Simulation summary

monoclinic gadolinium niobate; PBE0; magnetization M 1.17 μ_B/atom